DFT results

## cubic AlRh [Pm-3m], randomly distributed substitutional Cl on Rh sites, 11.8 defects per 100 lattice sites, i.e. 24% of the Rh sublattice
r²SCAN on PBEsol geometries results
remark: the lattice partly rebuilt itself on relaxing; a cell changed shape, which a film might not allow; not fully relaxed
density of states at the Fermi level: 0.24 states/(eV atom)

## OH-covered β-Ga<sub>2</sub>O<sub>3</sub>(010) (terminal hydroxyl density 5.8 nm⁻², bridging hydroxyl density 5.8 nm⁻²), Cl atom (in Cl3Ti; bonded to Ti; accepting an H bond from O) of the adsorbed product of the step O-H* + TiCl4 → O-TiCl3* + HCl, θ = 0.73 nm⁻²
r²SCAN ΔSCF on r²SCAN+rVV10 geometries results
remark: not checked against measurements; the product may have lower forms
core-level Cl 2p3/2 binding-energy shift (relative to Cl bonded to Ti in gaseous TiCl4): -2.03 eV
initial-state part of the Cl 2p3/2 shift (relative to Cl bonded to Ti in gaseous TiCl4): -0.89 eV
final-state (screening) part of the Cl 2p3/2 shift (relative to Cl bonded to Ti in gaseous TiCl4): -1.14 eV

## individual Pt adatom at the Ti(0001) B-step with triangular microfacets
r²SCAN+rVV10 results
remark: this method missed its lab check on metal adatoms
adsorption energy at the step's foot, from the free atom (negative if bound): -7.913 eV

## diamond(111), with one H on each top C atom, after replacing 4.6 H per nm² by Cl, 0.88 nm² cell
r²SCAN+rVV10 results
mean Bader charge before the modification (surface C bonded to 1 Cl of the added atoms): 0.02 e
mean Bader charge after the modification (surface C bonded to 1 Cl of the added atoms): 0.09 e
mean length of the intact back bonds to C before the modification (surface C bonded to 1 Cl of the added atoms): 1.532 Å
mean length of the intact back bonds to C after the modification (surface C bonded to 1 Cl of the added atoms): 1.534 Å

## In-Ga-Zn oxide (amorphous, 1:2:1 metal atomic ratio), O atom (neighbours Ga at 1.91 Å (which has 4 O), Ga at 1.92 Å (4 O), In at 2.28 Å (5 O), In at 2.38 Å (6 O)), defect-free, melt-quenched sample 5
r²SCAN ΔSCF results
remark: not checked against measurements; a learned potential made the glass
core-level O 1s binding-energy shift (relative to its element's mean in the defect-free film): 0.66 eV

## elementary step CH<sub>3</sub>OH* → CH<sub>3</sub>* + OH* over Rh(111) at an (EtCp) precoverage of 1.9 per nm², surface cell area 1.57 nm²
harmonic transition-state theory on optB88-vdW//rev-vdW-DF2 results
remark: the same calculation in rev-vdW-DF2 missed its lab check on clean surfaces' barriers
log10 of the forward rate constant in s⁻¹ (200 °C): -9.2
log10 of the forward rate constant in s⁻¹ (300 °C): -5.5
log10 of the forward rate constant in s⁻¹ (400 °C): -2.8
log10 of the backward rate constant in s⁻¹ (300 °C, per site at unit coverages): -6.2
log10 of the reaction probability per collision from the gas (300 °C, if the layer doesn't block it): -15.2

## H<sub>2</sub>(ads) → 2 H(ads) on Si-terminated tetragonal WSi<sub>2</sub>(112), Cl precoverage 9.6 nm⁻², surface cell area 1.24 nm²
rev-vdW-DF2 results
remark: this method missed its lab check on clean surfaces' barriers; the surface itself rearranges; the layer rearranges into a lower form than its reference; the barrier may be far too high, as the path may not begin at the reactant's lowest pose; the saddle has no imaginary mode on a rigid slab; counts from the reactant's rearranged layer; the search may have missed a lower arrangement of the layer; may include a further rebuilding of the surface; DFT didn't follow the whole path
reverse activation barrier from the separately adsorbed products: 0.82 eV

## gaseous chlorotrimethylsilane (SiMe3Cl), Cl atom (bonded to Si), isolated, in vacuum
all-electron r²SCAN ΔSCF on r²SCAN+rVV10 geometries results
core-level Cl 2p3/2 binding-energy shift (relative to Cl bonded to H in gaseous HCl): -2.06 eV

## NiO (bulk) [Fm-3m], etch reaction NiO(s) + 2 HCl(g) + 2 NH3(g) → NiCl2(NH3)2(g) + H2O(g)
RPBE//r²SCAN+rVV10 results
remark: only r2SCAN+rVV10 has a lab check's verdict; another spin state is close in energy
overall reaction energy per atom removed: -2.22 eV

## diamond-cubic Ge, Cr<sub>Ge</sub>, at the measured lattice, charge -1, spin 3/2, about C3v symmetry, nucleus: Ge with 4 Ge at 2.43 to 2.45 Å, 6.12 Å from the atom with the most spin, mean of 3 alike
PBEsol on HSE06 geometries results
remark: may be spin-contaminated; sensitive to the k-mesh
net spin on the atom (in its Voronoi cell): 0.005 electrons

## bare Ir(111), band of the umbrella of CH3 bonded to N (mixed with the antisymmetric deformation of CH3 bonded to N; 7 modes per cell) at the reacting site after the step Hf(NMe2)4 → Hf(NMe2)3* + NMe2*, 1.0 nm² cell
rev-vdW-DF2 results
remark: such values missed their lab check in r2SCAN+rVV10; the product may have lower forms
harmonic wavenumber (intensity-weighted mean): 1392 cm-1

## Ruddlesden-Popper Ba5Zr4O13, stress-free, space group Ccce, the ideal Ruddlesden-Popper cell's axes a ≤ b
r²SCAN+rVV10 results
remark: its symmetry isn't settled
lattice constant a: 4.193 Å
lattice constant b: 4.193 Å
lattice constant c: 38.561 Å
volume per formula unit: 339.04 Å³